First-principles data

| crystal | symmetry | system | method | remark | result |
|---|---|---|---|---|---|
| MgAu2F8 | P21/c | F vacancy, site 4e at 0.43 0.7 0.28, in the growth that favours it most | r2SCAN with HSE06 band edges | - | formation energy with Fermi level in mid gap 1.05 eV |
| Ti3GaC2(0001) | P6_3/mmc, hexagonal | top layer Ti, then C | r²SCAN | - | work function 4.70 eV |
| Nb9MoO25(001) | C2, monoclinic | top layer O, then O | r2SCAN+U | - | work function 8.64 eV |
| monoclinic ZrO2 | P2_1/c, monoclinic | Ca–Hf defect pair (Ca(Zr)–Hf(Zr)) | HSE06 | the host may rearrange around Ca_Zr–Hf_Zr(0) | metastable transition level above valence band (0/-1) 1.65 eV; metastable transition level below conduction band (0/-1) 3.55 eV |